amorphous In-Ga-Zn oxide (In:Ga:Zn = 2:1:1), In atom (bonded to 5 O at 2.02 to 2.45 Å), defect-free, quenched sample 7 / HSE06 on r2SCAN geometries (remark: such values missed their lab check, which had only other elements; a learned potential made the glass) / QCC C_Q for In-115 -246 MHz
the gas-phase ion-pair formation e⁻ + SnH3(OiPr) → SnH3⁻ + OiPr⁺ (rearranged) + e⁻ / PBE0-D3(BJ)//ωB97X-D3(BJ) (remark: not checked against measurements) / thermochemical onset at 0 K 6.97 eV
non-crystalline In-Ga oxide of metal composition In:Ga = 1:2, In atom (bonded to 6 O; 3.72 Å from the defect) at interstitial H (charge -1; as a hydroxyl; nearest metals In at 2.6 Å, In at 2.8 Å, Ga at 2.9 Å, Ga at 3.0 Å and Ga at 3.4 Å) / HSE06 on r2SCAN geometries (remark: such values missed their lab check, which had only other elements; a learned potential made the glass; metals trap two of the electrons, and in HSE06 such forms are almost never as stable as charge +1) / QCC C_Q for In-115 288 MHz
amorphous InGaZnO4 (cooled at 270 K/ps), O atom (bonded to 3 In at 2.06 to 2.12 Å), defect-free, quenched sample 6 / r2SCAN with semicore states (remark: such values missed their lab check; a learned potential made the glass) / oxygen-17 quadrupolar coupling C_Q 4.09 MHz
NiSi in Pnma, randomly placed interstitial C atoms, 3.1 per 100 lattice sites, begun on the site that a learned potential chose / LDA on PBEsol geometries (remark: the interstitials may not be on their most stable site; many defects may have changed form on relaxing) / density of states at the Fermi level 0.30 states/(eV atom)
2×1-reconstructed Si(100) with both atoms of each dimer terminated by one Cl apiece, inhibitor layer of aniline (bound by aniline + Cl* → C6H6N* + HCl), cell footprint 1.18 nm² / optB88-vdW//r2SCAN+rVV10 (remark: r2SCAN+rVV10 missed its lab check on layers' densities and losses; this layer may not form) / saturation coverage, until sites run out or further molecules gain over 0.5 eV less than the first 3.4 molecules per nm²
gaseous BeI2, name: beryllium diiodide / ωB97M-V//ωB97X-D3(BJ) / ΔE_relax (cation, neutral geometry → cation geometry) -0.03 eV
gas-phase oxidative addition Ir(EtCp) + NH3 → IrH(EtCp)(NH2) / PBE0-D3(BJ)//ωB97X-D3(BJ) (remark: the same calculation in ωB97M-V missed its lab check on transition metals' reaction enthalpies; strong spin-orbit coupling is left out) / enthalpy of reaction at 298 K -298.0 kJ/mol
interstitial Cl in amorphous In-Ga-Zn oxide (In:Ga:Zn = 1:2:1), mean over sites, Fermi level at the conduction band minimum, against ½Cl2 / r²SCAN (remark: a learned potential made the glass; not checked against measurements) / formation energy in charge state -1 -1.02 eV
amorphous HfO2 film surface with an areal OH density of 6.7/nm², reaction C3H7Cl2Si* + H2O → C3H8Cl2OSi + H* at a full inhibitor layer of trichloro(propyl)silane (bound by Si(nPr)Cl3 + H* → SiC3H7Cl2* + HCl; 2.5 per nm²), cell footprint 1.19 nm² / r2SCAN+rVV10 (remark: this method missed its lab check on layers' densities and losses; a higher saddle may lie on the way; a lower path may exist; one patch of a glass that a learned potential made; other bonds change too) / reaction barrier from the adsorbed state 1.63 eV / apparent activation energy relative to the separated reactants 0.80 eV
the aqueous cleavage of the Si-O bond of Si(OH)F2-OSiH3 (a cluster model of SiO2) by acid hydrolysis with H3O⁺, 3 further explicit waters, etchant at 1 mol/L, associative path / r2SCAN-D4/SMD//B3LYP-D4 (remark: this method missed its lab check; probably too high, as the hydronium must stay beside the bond) / free-energy change at 25 °C on going from the separated reactants to the fourth transition state (in which Si–O breaks and H is transferred) 65.9 kJ/mol / ΔG of the product complex vs. separated reactants (25 °C) 46.0 kJ/mol
hydrogen-passivated silicon (001) surface with 2×1 periodicity, reaction GaCl3(g) + H* → GaCl2* + HCl(g) (exchange with a surface group; the two bonds swap partners) at a surface Ge atom next to Ge, cell cross-section 2.36 nm² parallel to the surface / transition-state theory on ωB97M-V//r2SCAN+rVV10 with a CCSD(T) cluster correction (remark: not checked against measurements) / log₁₀ of the rate of crossing the barrier from the gas, per free site, in s⁻¹, at p = 1 Torr and T = 400 °C -2.5 / log₁₀ of the rate of crossing the barrier from the gas, per free site, in s⁻¹, at p = 1 Torr and T = 600 °C -1.4 / log₁₀ of the rate of crossing the barrier from the gas, per free site, in s⁻¹, at p = 1 Torr and T = 800 °C -0.6 / log₁₀ of the rate of crossing the barrier from the gas, per free site, in s⁻¹, at p = 1 Torr and T = 1000 °C 0.0 / log10 of the rate coefficient in s⁻¹ for crossing the barrier out of the adsorbed state at 400 °C 3.8 / log10 of the rate coefficient in s⁻¹ for crossing the barrier out of the adsorbed state at 600 °C 6.0